DFT results

At the PET-OMat-S (machine-learned potential) level, triclinic ordered Hf₀.₅Ti₀.₅Te₃ (P1, no. 1) (remark: doubtful: it includes the strain energy of another functional's geometry) shows an enthalpy of mixing ΔH_mix from the P21/m end members HfTe₃ and TiTe₃ of 3.053 meV atom⁻¹.